HSE06 ΔSCF on r²SCAN geometries run on hafnium zirconium oxide HfZrO4 [Pc, no. 7], complex formed by a lanthanum atom occupying a zirconium lattice site and an yttrium atom occupying a hafnium lattice site, polar orthorhombic phase, Hf and Zr in alternate (001) planes, charge 0, atom: Zr with 8 O at 2.00 to 2.51 Å, 3.5 Å from the defect (remark: such values missed their lab check, which had only other elements) finished: core-level Zr 3d binding-energy shift (relative to the perfect crystal) = 0.05 eV
PBEsol ΔSCF on HSE06 geometries run on a-ZrO2-coated a-Al2O3, Zr atom (bonded to 6 O at 2.03 to 2.22 Å; 3.3 Å from the defect's centre; 3.7 Å into the amorphous ZrO2 from the interface) at an O vacancy (charge -2; 4.2 Å into the amorphous ZrO2 from the interface) in a stack (remark: atoms' shifts narrowly missed their lab check; one small model of the interface) finished: core-level Zr 3d binding-energy shift (relative to the mean line inside the amorphous ZrO2 without the defect) = -1.55 eV, initial-state part of the Zr 3d shift (relative to the mean line inside the amorphous ZrO2 without the defect) = -0.81 eV, final-state (screening) part of the Zr 3d shift (relative to the mean line inside the amorphous ZrO2 without the defect) = -0.74 eV
r²SCAN ΔSCF on HSE06 geometries run on a-Hf0.5Zr0.5O2-coated a-SiO2, Zr atom (bonded to 6 O at 2.05 to 2.38 Å; 2.1 Å from the defect's centre; 4.9 Å into the amorphous Hf0.5Zr0.5O2 from the other interface) at an O vacancy (charge -2; 5.6 Å into the amorphous Hf0.5Zr0.5O2 from the interface) in a stack (remark: atoms' shifts narrowly missed their lab check; one small model of the interface; includes a wider rearrangement of the stack) finished: core-level Zr 3d binding-energy shift (relative to the same atom without the defect) = -1.94 eV
PBEsol ΔSCF on r²SCAN geometries run on aluminum nitride AlN, complex formed by a zirconium atom occupying an aluminum lattice site and a nitrogen interstitial, charge 0, atom: Zr with 6 N at 2.05 to 2.83 Å, part of the defect (remark: such values missed their lab check, which had only other elements) finished: core-level Zr 3d binding-energy shift (relative to Zr on Al's site at charge +1) = -1.12 eV
PBEsol ΔSCF on r²SCAN geometries run on orthorhombic Hf0.5Zr0.5O2 between TiN(111) electrodes, Zr atom (bonded to 3 N at 2.21 to 2.26 Å and 1 O at 2.35 Å; 0.2 Å from the defect's centre; in the electrode's outer plane that the polarization points towards) at a Ti vacancy (in the electrode's outer plane that the polarization points towards) in a stack (remark: atoms' shifts narrowly missed their lab check; one small model of the interface; atoms move off their sites; the stack's own moments are left out; without the defect, a final state screened by an electron from the metal, up to 1 eV under the poorly screened one) finished: core-level Zr 3d binding-energy shift (relative to the same atom without the defect) = -1.46 eV, initial-state part of the Zr 3d shift (relative to the same atom without the defect) = -1.80 eV, final-state (screening) part of the Zr 3d shift (relative to the same atom without the defect) = 0.34 eV
HSE06 ΔSCF on r²SCAN geometries run on corundum (Al2O3), complex formed by a nitrogen atom occupying an oxygen lattice site and a zirconium atom occupying an aluminum lattice site, charge 0, atom: Zr with 1 N at 1.91 Å and 5 O at 2.01 to 2.24 Å, part of the defect (remark: such values missed their lab check, which had only other elements) finished: core-level Zr 3d binding-energy shift (relative to Zr on Al's site at charge +1) = -1.64 eV
HSE06 ΔSCF run on Si(001)/SiO2/Hf0.5Zr0.5O2 stack, Zr atom (bonded to 5 O at 2.00 to 2.37 Å and 1 H at 2.28 Å; bonded to the added H; 4.8 Å into the amorphous Hf0.5Zr0.5O2 from the SiO2/Hf0.5Zr0.5O2 interface nearest the channel's upper face) at interstitial H (charge -1; 4.4 Å into the amorphous Hf0.5Zr0.5O2 from the SiO2/Hf0.5Zr0.5O2 interface nearest the channel's lower face) in a stack (remark: atoms' shifts narrowly missed their lab check; one small model of the interface; includes a wider rearrangement of the stack; a final state kept from drawing electrons into an empty level) finished: core-level Zr 3d binding-energy shift (relative to the mean line inside the amorphous Hf0.5Zr0.5O2 without the defect) = -0.19 eV